| formula | case | method | remark | ΔEB(Ga 1s, initial state) with respect to the pristine-film Ga average [eV] | initial-state contribution to the Ga 1s binding energy shift, referenced to the same atom with no defect present [eV] |
|---|---|---|---|---|---|
| a-Ga-Zn-O (cation ratio Ga:Zn = 2:1) | Ga atom (bonded to 4 O; 2.96 Å from the defect) at an O vacancy holding one H (charge -1; as H on metal; the missing O was bonded to 2 Ga and 1 Zn; nearest metals Ga at 1.4 Å, Zn at 1.8 Å, Ga at 2.2 Å, Ga at 3.1 Å and Ga at 3.2 Å) | r²SCAN | not checked against measurements; a learned potential made the glass; metals trap two of the electrons; without the cell's charged background, about 0.2 eV higher per unit of positive charge; with the core hole its sign may differ | 0.09 | 0.30 |
| amorphous 1:3:2 indium-gallium-zinc oxide | Ga atom (with a share of the trapped electrons; neighbours O at 1.88, 1.90 and 2.03 Å; nearest metal Zn at 2.47 Å; 1.57 Å from the defect) at an O vacancy with one H 3.9 Å away (charge -1; as H on metal; the missing O was bonded to 1 Ga and 3 Zn; the metals nearest to the vacant site are Ga at 1.6 Å, Zn at 1.6 Å, Ga at 2.0 Å, Ga at 3.2 Å and Ga at 3.3 Å) | r²SCAN | not checked against measurements; a learned potential made the glass; it may ionize in a larger cell; metals trap two of the electrons, and in HSE06 such forms are almost never as stable as charge +1; without the cell's charged background, about 0.2 eV higher per unit of positive charge; with the core hole its sign may differ | -0.34 | -0.22 |
| a-In-Ga-O (cation ratio In:Ga = 1:2) | Ga atom (neighbours O at 1.93, 1.96, 2.04 and 2.08 Å; H at 1.57 Å; nearest metal Ga at 2.98 Å; 1.57 Å from the defect) at an O vacancy holding two H (charge +2; as one H on metal and a hydroxyl; the missing O was bonded to 3 Ga; nearest metals Ga at 1.8 Å, Ga at 2.3 Å, Ga at 2.7 Å, Ga at 3.0 Å and Ga at 3.0 Å) | r²SCAN | not checked against measurements; a learned potential made the glass; without the cell's charged background, about 0.2 eV higher per unit of positive charge; with the core hole its sign may differ | 0.50 | 0.39 |
| a-In-Ga-O (cation ratio In:Ga = 1:5) | Ga atom (bonded to 4 O; 3.59 Å from the defect) at interstitial H (charge -1; as a hydroxyl; nearest metals Ga at 2.5 Å, Ga at 2.5 Å, Ga at 2.6 Å, Ga at 2.6 Å and Ga at 2.9 Å) | r²SCAN | not checked against measurements; a learned potential made the glass; metals trap two of the electrons, and in HSE06 such forms are almost never as stable as charge +1; includes a lasting rearrangement of the glass; without the cell's charged background, about 0.2 eV higher per unit of positive charge; with the core hole its sign may differ | 0.10 | 0.01 |
| amorphous 1:2:1 indium-gallium-zinc oxide | Ga atom (neighbours O at 1.84, 1.86, 1.94, 2.11 and 2.17 Å; nearest metal Ga at 2.87 Å; 3.05 Å from the defect) at an O vacancy (charge +2; the missing O was bonded to 1 In and 2 Ga; nearest metals In at 2.4 Å, Ga at 2.4 Å, Zn at 2.7 Å, Zn at 2.8 Å and Zn at 3.0 Å) | r²SCAN | not checked against measurements; a learned potential made the glass; without the cell's charged background, about 0.2 eV higher per unit of positive charge; with the core hole its sign may differ | 0.10 | 0.41 |
| amorphous 1:4:1 indium-gallium-zinc oxide | Ga atom (bonded to 4 O; 3.42 Å from the defect) at an O vacancy (charge +2; the missing O was bonded to 3 Ga; nearest metals Ga at 1.6 Å, Ga at 2.3 Å, Ga at 3.0 Å, Ga at 3.2 Å and Ga at 3.3 Å) | r²SCAN | not checked against measurements; a learned potential made the glass; includes a lasting rearrangement of the glass; without the cell's charged background, about 0.2 eV higher per unit of positive charge; with the core hole its sign may differ | 0.02 | -0.09 |
| amorphous Ga2O3 | Ga atom (bonded to 5 O; 3.23 Å from the defect) at an O vacancy with one H 3.0 Å away (charge -1; as H on metal; the missing O was bonded to 3 Ga; the metals nearest to the vacant site are Ga at 1.0 Å, Ga at 1.8 Å, Ga at 2.5 Å, Ga at 3.0 Å and Ga at 3.2 Å) | r²SCAN | not checked against measurements; a learned potential made the glass; metals trap two of the electrons; includes a lasting rearrangement of the glass; without the cell's charged background, about 0.2 eV higher per unit of positive charge; with the core hole its sign may differ | -0.65 | -0.07 |
| a-Ga-Zn-O (cation ratio Ga:Zn = 5:1) | Ga atom (bonded to 4 O; to 5 O without the defect; 2.71 Å from the defect) at interstitial H (charge -1; as H on metal; nearest metals Ga at 1.6 Å, Ga at 2.6 Å, Ga at 2.7 Å, Ga at 2.8 Å and Zn at 2.9 Å) | r²SCAN | not checked against measurements; a learned potential made the glass; usually not the lowest form at this charge; without the cell's charged background, about 0.2 eV higher per unit of positive charge; with the core hole its sign may differ | 0.63 | 0.54 |
| a-In-Ga-O (cation ratio In:Ga = 3:1) | Ga atom (bonded to 5 O; 3.33 Å from the defect) at an O vacancy holding one H (charge +1; as H on metal; the missing O was bonded to 3 In; nearest metals In at 2.2 Å, In at 2.5 Å, In at 2.6 Å, In at 2.8 Å and Ga at 3.0 Å) | r²SCAN | not checked against measurements; a learned potential made the glass; without the cell's charged background, about 0.2 eV higher per unit of positive charge; with the core hole its sign may differ | 0.00 | -0.07 |
| amorphous 2:3:1 indium-gallium-zinc oxide | Ga atom (with a share of the trapped electrons; neighbours O at 1.91, 1.93 and 1.98 Å; nearest metal Zn at 2.46 Å; 1.99 Å from the defect) at an O vacancy holding one H (charge -1; as H on metal; the missing O was bonded to 1 In, 2 Ga and 1 Zn; nearest metals Zn at 1.6 Å, Ga at 2.0 Å, Ga at 2.1 Å, In at 2.5 Å and Ga at 2.9 Å) | r²SCAN | not checked against measurements; a learned potential made the glass; it may ionize in a larger cell; metals trap two of the electrons, and in HSE06 such forms are almost never as stable as charge +1; without the cell's charged background, about 0.2 eV higher per unit of positive charge; with the core hole its sign may differ | -0.25 | -0.29 |
| amorphous 2:1:2 indium-gallium-zinc oxide | Ga atom (bonded to 5 O; to 4 O without the defect; 2.55 Å from the defect) at an O vacancy holding two H (charge 0; as two H on metals; the missing O was bonded to 1 In, 1 Ga and 1 Zn; nearest metals Ga at 1.7 Å, Zn at 2.1 Å, In at 2.2 Å, Zn at 3.4 Å and Ga at 3.5 Å) | r²SCAN | not checked against measurements; a learned potential made the glass; with the core hole its sign may differ | 0.11 | -0.20 |
| a-Ga-Zn-O (cation ratio Ga:Zn = 1:2) | Ga atom (bonded to 4 O; to 5 O without the defect; 3.75 Å from the defect) at an O vacancy (charge +2; the missing O was bonded to 1 Ga and 3 Zn; nearest metals Zn at 2.1 Å, Ga at 2.3 Å, Zn at 2.5 Å, Zn at 2.7 Å and Zn at 2.9 Å) | r²SCAN | not checked against measurements; a learned potential made the glass; includes a lasting rearrangement of the glass; without the cell's charged background, about 0.2 eV higher per unit of positive charge; with the core hole its sign may differ | 0.61 | 0.17 |
| amorphous 3:1:1 indium-gallium-zinc oxide | Ga atom (bonded to 5 O; 3.81 Å from the defect) at an O vacancy with one H 4.0 Å away (charge -1; as H on metal; the missing O was bonded to 2 In and 2 Zn; the metals nearest to the vacant site are Ga at 1.6 Å, In at 1.6 Å, Zn at 2.1 Å, Ga at 3.2 Å and Zn at 3.4 Å) | r²SCAN | not checked against measurements; a learned potential made the glass; it may ionize in a larger cell; metals trap two of the electrons, and in HSE06 such forms are almost never as stable as charge +1; without the cell's charged background, about 0.2 eV higher per unit of positive charge; with the core hole its sign may differ | -0.17 | 0.09 |
| amorphous Ga-Zn oxide (Ga:Zn = 1:1) | Ga atom (bonded to 5 O; 2.42 Å from the defect) at interstitial H (charge +1; as a hydroxyl; nearest metals Ga at 2.4 Å, Ga at 2.4 Å, Zn at 2.5 Å, Zn at 2.6 Å and Zn at 2.9 Å) | r²SCAN | not checked against measurements; a learned potential made the glass; without the cell's charged background, about 0.2 eV higher per unit of positive charge; with the core hole its sign may differ | -0.05 | 0.22 |
| a-Ga-Zn-O (cation ratio Ga:Zn = 1:5) | Ga atom (with a share of the trapped electrons; neighbours O at 1.91, 1.97 and 1.97 Å; nearest metal Zn at 2.44 Å; 1.59 Å from the defect) at an O vacancy (charge 0; the missing O was bonded to 1 Ga and 3 Zn; nearest metals Ga at 1.6 Å, Zn at 1.7 Å, Zn at 2.6 Å, Zn at 2.8 Å and Ga at 3.2 Å) | r²SCAN | not checked against measurements; a learned potential made the glass; with the core hole its sign may differ | 0.02 | -0.19 |